According to DFT-r2SCAN, BaAg3Al2 [Cmcm] has an unscreened intraband plasma energy of 3.40 eV, a lowest of the three principal unscreened plasma energies of 2.96 eV, a lowest plasmon energy of 8.28 eV, a plasmonic FOM (−Re ε/Im ε) at 633 nm of 0.37, a total solar absorptance of an opaque surface of 41 % and a visible transmittance T_vis at a film thickness of 10 nm of 30 %.

According to DFT-HSE06, monoclinic Na4 O12 P3 V2 [Cc] has a computed E_g^dir of 0.08 eV.